According to DFT-PBEsol, Pb2NCl in P-4m2 has a mean atomic volume of 25.6 Å^3/atom.
According to DFT-PBE, MnPbSe2 in #141 (at the lattice parameters of CaMnSe2) has a total magnetic moment per atom of 0.00 μB per atom.